DFT results

| Compound | Symmetry | Theory | Net magnetic moment [μB/atom] |
|---|---|---|---|
| Tc6CoGe | P-6m2, hexagonal | r2SCAN meta-GGA | 0.00 |
| PtTe | P63/mmc, hexagonal | r²SCAN+rVV10 | 0.00 |
| Cd5Te4Cl2 | P42/nmc, tetragonal | r²SCAN+rVV10 | 0.00 |
| RbClF6 | R-3, rhombohedral | r²SCAN+rVV10 | 0.00 |
| VO2(OH) | Cc, monoclinic | r²SCAN+rVV10 | 0.00 |
| BiAsTeS2 | R3m | r²SCAN+rVV10 | 0.00 |
| CaSnTe2 | R-3m | r²SCAN+rVV10 | 0.00 |
| Zn2InGaO5 | P63/mmc, hexagonal | HSE06 hybrid DFT | 0.00 |
| CaSn2F6 | P-1, triclinic | r²SCAN+rVV10 | 0.00 |
| ZrNiP | P63/mmc, hexagonal | r2SCAN meta-GGA | 0.00 |
| LuOI | P4/nmm, tetragonal | vdW-DF3-opt2 | 0.00 |
| LiSr2ReN4 | I-4, tetragonal | DFT (PBE) | 0.00 |
| Li2H(OH) | P4/nmm, tetragonal | rev-vdW-DF2 | 0.00 |
| Ti3In5 | Cmmm, orthorhombic | r2SCAN meta-GGA | 0.00 |
| Cs2B4O7 | Fdd2, orthorhombic | r²SCAN+rVV10 | 0.00 |
| Al3B4N | R3m, rhombohedral | r2SCAN meta-GGA | 0.00 |
| Bi2In2P2Se3 | R3m | rev-vdW-DF2 | 0.00 |
| Cs2TeSe4 | Cmcm, orthorhombic | r²SCAN+rVV10 | 0.00 |
| K3HS | R-3c, rhombohedral | r2SCAN meta-GGA | 0.00 |
| La2Ni2I | P21/m, monoclinic | r²SCAN+rVV10 | 0.00 |
| NaHS | P21/m | r2SCAN meta-GGA | 0.00 |
| SrCuSeF | P4/nmm, tetragonal | r²SCAN+rVV10 | 0.00 |
| double perovskite Cs2AgInF6 | - | r²SCAN+rVV10 | 0.00 |
| HgBr2 | R-3m, rhombohedral | r2SCAN meta-GGA | 0.00 |
| BaMg3TiN4 | I41/a | r2SCAN meta-GGA | 0.00 |
| NaPdIn2 | P4/mmm | r2SCAN meta-GGA | 0.00 |
| PdSeBr2 | P-1, triclinic | r²SCAN+rVV10 | 0.00 |
| ScRu3C | Pm-3m, cubic | r2SCAN meta-GGA | 0.00 |
| monoclinic KClO3 | P21/m | vdW-DF3-opt2 | 0.00 |
| Sr2SnO4 | Cmce, orthorhombic | r2SCAN meta-GGA | 0.00 |
| Li2PtSn | F-43m, cubic | r2SCAN meta-GGA | 0.00 |
| CsPd5PbS2 | P4/mmm, tetragonal | DFT (PBEsol) | 0.00 |